Within optB88-vdW, cubic LiTaOsSn (No. 216) is found to have a directionally averaged hole effective mass (harmonic mean) of 0.503 m₀, a G_Hill of 77.45 GPa, a VRH Young's modulus of 202.6 GPa, an elastic stiffness coefficient c11 of 243.3 GPa and an elastic stiffness coefficient c12 of 142.2 GPa.
rhombohedral KIrTe₂ (No. 166) was studied in DFT (PBEsol) (remark: doubtful: two programs disagree under PBEsol), where its directionally averaged hole effective mass (harmonic mean) equals 0.508 m₀.
8H-ZnS (biaxially strained by +2.4% in the (11-20) plane) was studied in N12, where its directionally averaged hole effective mass (harmonic mean) equals 0.476 m₀. In experiments on unstrained ZnS (phase not stated), the hole mass is 0.58 m_e (300 K, zincblende and wurtzite not distinguished).
β-AgAlO₂ was studied in r2SCAN meta-GGA, where its directionally averaged hole effective mass (harmonic mean) equals 2.326 m₀.
Within MS2, cubic NaCaP (No. 216) (remark: doubtful) is found to have a directionally averaged hole effective mass (harmonic mean) of 3.234 m₀.
Within DFT (PBEsol), MnInSi (Pnma) (remark: doubtful: the gap is so narrow that the bands may be inverted) is found to have a directionally averaged hole effective mass (harmonic mean) of 2.852 m₀.
tetragonal MgB₂Se₄ (No. 87) was studied in r2SCAN meta-GGA, where its directionally averaged hole effective mass (harmonic mean) equals 0.548 m₀, its G_Hill equals 24.66 GPa, its VRH Young's modulus equals 60.02 GPa, its elastic stiffness coefficient c11 equals 55.35 GPa and its elastic stiffness coefficient c12 equals 18.64 GPa.
Li3Cu3P2S8 (P1) was studied in PBEsol+D3 (remark: doubtful), where its directionally averaged hole effective mass (harmonic mean) equals 0.873 m₀.
Within DFT (PBEsol), 3C-AlN (remark: doubtful) is found to have a directionally averaged hole effective mass (harmonic mean) of 0.654 m₀.
Within DFT-LDA, monoclinic Cs₆RbKAu₄P₄ (No. 8) is found to have a directionally averaged hole effective mass (harmonic mean) of 1.080 m₀.
Within DFT (PBEsol), triclinic LiCdInTe₂Se (No. 1) (P1 chemical order, 56% hetero-pairs) (remark: doubtful) is found to have a directionally averaged hole effective mass (harmonic mean) of 0.305 m₀.
monoclinic SrMg₄O₅ (No. 12) (biaxially strained by +3% in the (001) plane) was studied in DFT (PBEsol), where its directionally averaged hole effective mass (harmonic mean) equals 0.856 m₀, its strain energy equals 11.34 meV atom⁻¹ and its average in-plane stress (tensile positive) equals 5.297 GPa.
Within DFT-LDA, trigonal Ba₂SnTe₃ (No. 164) (remark: doubtful) is found to have a directionally averaged hole effective mass (harmonic mean) of 0.654 m₀.
Within GFN1-xTB (tight binding), orthorhombic HfTi₃O₈ (No. 71) (uniaxially strained by -0.8% along [100]) is found to have a directionally averaged hole effective mass (harmonic mean) of 0.807 m₀, a strain energy of 0.561 meV atom⁻¹ and a uniaxial normal stress (compression negative) of -2.300 GPa.
orthorhombic IrAsTe (No. 29) (uniaxially strained by -0.75% along [010]) was studied in DFT (PBEsol), where its directionally averaged hole effective mass (harmonic mean) equals 0.331 m₀, its median of the energy distribution of optical transitions equals 3.368 eV, its strain energy equals 1.025 meV atom⁻¹ and its uniaxial normal stress (compression negative) equals -2.209 GPa.
Within DFT-LDA, ZnInSbTe (R3m) (on the lattice of ZnInAsTe) is found to have a directionally averaged hole effective mass (harmonic mean) of 0.122 m₀.
Within r2SCAN meta-GGA, orthorhombic Rb₂TaNbO₆ (No. 44) (remark: doubtful) is found to have a directionally averaged hole effective mass (harmonic mean) of 1.656 m₀.
Within DFT-LDA, tetragonal CH₄N₂Se (No. 113) is found to have a directionally averaged hole effective mass (harmonic mean) of 2.149 m₀.
pyrite-type SiN₂ (biaxially strained by -1.2% in the (001) plane) was studied in DFT-LDA (remark: doubtful), where its directionally averaged hole effective mass (harmonic mean) equals 0.720 m₀.
Within PBEsol+D3(BJ), stannite-type Cu₂CdSiTe₄ is found to have a directionally averaged hole effective mass (harmonic mean) of 0.168 m₀.
Within mBJ, rhombohedral Mg₂Zn₂S₃Se (No. 160) is found to have a directionally averaged hole effective mass (harmonic mean) of 0.822 m₀ and a median of the energy distribution of optical transitions of 7.805 eV.
monoclinic C₇H₃F₂As (No. 11) was studied in HSE12s (remark: doubtful), where its directionally averaged hole effective mass (harmonic mean) equals 2.976 m₀.
Within rev-vdW-DF2, rhombohedral As₂S₂Se (No. 166) (biaxially strained by +1.5% in the (0001) plane, cell otherwise fixed) is found to have a directionally averaged hole effective mass (harmonic mean) of 0.418 m₀, a strain energy of 4.203 meV atom⁻¹ and an average in-plane stress (tensile positive) of 2.102 GPa.
orthorhombic C₂N₂S₂Se (No. 62) (biaxially strained by +3.6% in the (001) plane) was studied in r2SCAN+D3(BJ), where its directionally averaged hole effective mass (harmonic mean) equals 2.587 m₀, its strain energy equals 2.676 meV atom⁻¹ and its average in-plane stress (tensile positive) equals 0.614 GPa.
Within TASK, trigonal YScCu₂O₄ (No. 164) (remark: doubtful) is found to have a directionally averaged hole effective mass (harmonic mean) of 6.168 m₀.
monoclinic Na₂CN₂ (No. 12) was studied in r2SCAN meta-GGA, where its directionally averaged hole effective mass (harmonic mean) equals 2.526 m₀.
Sn2SSe3 (Cm) was studied in r2SCAN+D3(BJ) (remark: doubtful), where its directionally averaged hole effective mass (harmonic mean) equals 0.618 m₀.
orthorhombic KGeO₂H (No. 63) was studied in mBJ (remark: doubtful), where its directionally averaged hole effective mass (harmonic mean) equals 2.865 m₀.
tetragonal RuBi₄Br₂ (No. 87) was studied in rev-vdW-DF2 (remark: doubtful: the cell's symmetry or starting geometry may have kept it from a lower structure), where its directionally averaged hole effective mass (harmonic mean) equals 2.296 m₀.
Within BEEF-vdW, rhombohedral Cd₃Be₅Te₈ (No. 160) is found to have a directionally averaged hole effective mass (harmonic mean) of 0.382 m₀.
Within TASK, Hf3TiS8 (R-3m) is found to have a directionally averaged hole effective mass (harmonic mean) of 0.383 m₀.
Within rev-vdW-DF2, orthorhombic PbGeO₃ (No. 59) is found to have a directionally averaged hole effective mass (harmonic mean) of 2.006 m₀ and a median of the energy distribution of optical transitions of 6.160 eV.